hexagonal V3SiC2 (space group P6_3/mmc, hexagonal)
functional: r²SCAN
magnetic moment per atom: 0.0 μB per atom

trigonal MgScB (0001) surface (space group P-3m1, trigonal)
functional: BEEF-vdW, on RPBE's structures
adsorption energy ΔE_O calculated with the BEEF-vdW functional: -3.48 eV

TiMnPt2 (space group P4/mmm), (111) surface
functional: the study of adsorption in BEEF-vdW (on RPBE's structures)
BEEF-vdW ensemble spread of the O* binding energy: 0.18 eV
BEEF-vdW ensemble spread of the N* binding energy: 0.22 eV
BEEF-vdW ensemble standard deviation of E_ads(N) − E_ads(O): 0.22 eV

hexagonal GaSrGe (10-13) surface (space group P6_3/mmc, hexagonal)
functional: r²SCAN
surface energy per unit area: 0.7 J m⁻²